Calculations on GeSi2C2Sn (space group Cm) with GGA-PBEsol yield a DOS within ~0.2 eV of E$_{F}$ of 0.114 states/eV per atom.
With GGA-PBE, we obtain for BaCo2Bi2O (space group P4/mmm) (-0.75% biaxial strain in the (001) plane) a DOS within ~0.2 eV of E$_{F}$ of 1.089 states/eV per atom, a spin polarisation of the electronic states near the Fermi level of -31.10 %, a maximum local spin moment of 1.383 Bohr magnetons, a strain energy of 0.854 meV atom⁻¹ and a mean in-plane stress (negative in compression) of -0.658 GPa.
With GGA-PBE, we obtain for V2O3 (space group R-3m) (at 2 GPa) a DOS within ~0.2 eV of E$_{F}$ of 0.383 states/eV per atom.
With r²SCAN, we obtain for trigonal dititanium carbide (space group R$\bar{3}$m, no. 166) a DOS within ~0.2 eV of E$_{F}$ of 0.633 states/eV per atom and a Fermi velocity averaged over the Fermi surface of 2.990 10⁵ m/s.
Calculations on CsCl-type LiAu (space group Pm-3m) (+3.6% shear strain between [001] and [110]) with GGA-PBE yield a DOS within ~0.2 eV of E$_{F}$ of 0.235 states/eV per atom, a Fermi velocity averaged over the Fermi surface of 11.15 10⁵ m/s, a strain energy of 2.419 meV atom⁻¹ and a shear stress of 1.426 GPa.
With WC, we obtain for MgCuP (space group P$\bar{6}$2m, no. 189) a DOS within ~0.2 eV of E$_{F}$ of 0.034 states/eV per atom.
With GGA-PBE, we obtain for a 2D slab of niobium(IV) oxide (NbO$_{2}$) (+1.6% uniaxial strain along the shortest lattice vector) (remark: doubtful: the cells may differ in a second way, such as a distortion that only some of them made, so their differences needn't come from the stated change) a DOS within ~0.2 eV of E$_{F}$ of 0.659 states/eV per atom, a strain energy of 1.017 meV atom⁻¹ and a σ$_{2D}$ (uniaxial, tensile positive) of 2.000 N/m.
With LDA, we obtain for ReSTe (space group R3m, no. 160) a DOS within ~0.2 eV of E$_{F}$ of 0.801 states/eV per atom, a Fermi velocity averaged over the Fermi surface of 2.969 10⁵ m/s, a VRH shear modulus G of 25.18 GPa, a modulus of elasticity (Hill average) of 66.77 GPa, a stiffness matrix element C11 of 146.1 GPa and a stiffness matrix element C12 of 34.19 GPa.
Calculations on Cr$_{3}$B$_{4}$ (space group Immm, no. 71) (under biaxial strain of -1% in the (001) plane) with GGA-PBE yield a DOS within ~0.2 eV of E$_{F}$ of 0.637 states/eV per atom, a strain energy of 3.219 meV atom⁻¹ and a mean in-plane stress (negative in compression) of -6.589 GPa.
Calculations on NbMoSe4 (space group P-6m2) with GFN1-xTB (tight binding) yield a DOS within ~0.2 eV of E$_{F}$ of 0.806 states/eV per atom.
With GGA-PBEsol, we obtain for HfWTi$_{2}$Si$_{4}$ (space group Pm, no. 6) (-1% uniaxial deformation along [010]) a DOS within ~0.2 eV of E$_{F}$ of 0.529 states/eV per atom, a strain energy of 0.729 meV atom⁻¹ and a uniaxial stress σ (positive in tension) of -1.623 GPa.
Calculations on SnPtS$_{2}$Se$_{2}$ (space group P$\bar{3}$m1, no. 164) with LDA yield a DOS within ~0.2 eV of E$_{F}$ of 0.135 states/eV per atom.
With PW91, we obtain for WVSi$_{2}$ (space group Pmm2, no. 25) (+3.6% (010) biaxial strain, out-of-plane dimension fixed) a DOS within ~0.2 eV of E$_{F}$ of 0.665 states/eV per atom and a Fermi velocity averaged over the Fermi surface of 3.235 10⁵ m/s.
With revTPSS, we obtain for Ag5CuGaSn (space group Pmm2) a DOS within ~0.2 eV of E$_{F}$ of 0.274 states/eV per atom.
Calculations on TiAs (space group P63/mmc) (+2% biaxial strain in the (0001) plane) with r²SCAN yield a DOS within ~0.2 eV of E$_{F}$ of 0.504 states/eV per atom, a strain energy of 8.132 meV atom⁻¹ and a mean in-plane stress (negative in compression) of 3.777 GPa.
With LDA, we obtain for InLiO (space group P4/mmm, no. 123) (under biaxial strain of +3% in the (110) plane) a DOS within ~0.2 eV of E$_{F}$ of 0.166 states/eV per atom and a Fermi velocity averaged over the Fermi surface of 7.119 10⁵ m/s.
Calculations on Zr$_{2}$Au$_{3}$In$_{3}$ (space group Amm2, no. 38) with GGA-PBEsol yield a DOS within ~0.2 eV of E$_{F}$ of 0.539 states/eV per atom.
With r²SCAN, we obtain for Zr$_{3}$NbC$_{4}$ (space group R$\bar{3}$m, no. 166) a DOS within ~0.2 eV of E$_{F}$ of 0.248 states/eV per atom.
With LAK, we obtain for Cd2Sn2S3Te (space group Pmmm) a DOS within ~0.2 eV of E$_{F}$ of 0.141 states/eV per atom.
Calculations on TaNbGa$_{6}$ (space group P4/mmm, no. 123) (under biaxial strain of +1.5% in the (001) plane) with LDA yield a DOS within ~0.2 eV of E$_{F}$ of 0.186 states/eV per atom.
Calculations on HfPt$_{2}$Se$_{6}$ (space group P$\bar{3}$m1, no. 164) (-1% uniaxial deformation along [1$\bar{1}$00]) with vdW-DF yield a DOS within ~0.2 eV of E$_{F}$ of 0.111 states/eV per atom.
Calculations on Ti2Nb4C3 (space group P-3m1) with r²SCAN (remark: doubtful) yield a DOS within ~0.2 eV of E$_{F}$ of 0.653 states/eV per atom.
Calculations on TaNbWSi$_{6}$ (space group P2, no. 3) with GGA-PBE yield a DOS within ~0.2 eV of E$_{F}$ of 0.297 states/eV per atom.
With revPBE, we obtain for NbSF$_{2}$ (space group P4/mmm, no. 123) a DOS within ~0.2 eV of E$_{F}$ of 0.505 states/eV per atom, a Fermi velocity averaged over the Fermi surface of 4.662 10⁵ m/s, a VRH shear modulus G of 44.19 GPa, a modulus of elasticity (Hill average) of 115.6 GPa, a stiffness matrix element C11 of 236.3 GPa and a stiffness matrix element C12 of 17.53 GPa.
With LDA, we obtain for Sn$_{4}$SSe$_{3}$ (space group Pmm2, no. 25) (with the lattice vectors of Zn$_{4}$SSe$_{3}$) a DOS within ~0.2 eV of E$_{F}$ of 0.411 states/eV per atom.
Calculations on Ni$_{3}$Ag$_{2}$CuSn$_{2}$ (space group Pmm2, no. 25) (+3% (001) biaxial strain, out-of-plane dimension fixed) with r²SCAN yield a DOS within ~0.2 eV of E$_{F}$ of 0.521 states/eV per atom, a strain energy of 20.68 meV atom⁻¹ and a mean in-plane stress (negative in compression) of 6.938 GPa.
Calculations on perovskite-type Mn$_{4}$C with GGA-PBEsol (remark: doubtful) yield a DOS within ~0.2 eV of E$_{F}$ of 0.797 states/eV per atom and a maximum local spin moment of 3.156 Bohr magnetons.
Calculations on germanium(II) telluride (GeTe) (space group P6$_{3}$/mmc, no. 194) with LDA yield a DOS within ~0.2 eV of E$_{F}$ of 0.157 states/eV per atom and a Fermi velocity averaged over the Fermi surface of 6.468 10⁵ m/s.
Calculations on FeCo$_{9}$ (space group P$\bar{6}$m2, no. 187) (at 6 GPa) with GGA-PBE yield a DOS within ~0.2 eV of E$_{F}$ of 0.938 states/eV per atom, a spin polarisation of the electronic states near the Fermi level of -58.44 % and a maximum local spin moment of 2.304 Bohr magnetons.
Calculations on NiCu (space group Pmmn, no. 59) (+1.5% (001) biaxial strain, out-of-plane dimension fixed) with PW91 yield a DOS within ~0.2 eV of E$_{F}$ of 0.976 states/eV per atom and a Fermi velocity averaged over the Fermi surface of 2.312 10⁵ m/s.
Calculations on TiTa (space group Pm$\bar{3}$m, no. 221) with GGA-PBE yield a DOS within ~0.2 eV of E$_{F}$ of 1.958 states/eV per atom and a Fermi velocity averaged over the Fermi surface of 3.804 10⁵ m/s.
With LDA, we obtain for Ga$_{2}$TeS (space group R$\bar{3}$m, no. 166) a DOS within ~0.2 eV of E$_{F}$ of 0.404 states/eV per atom and a Fermi velocity averaged over the Fermi surface of 8.793 10⁵ m/s.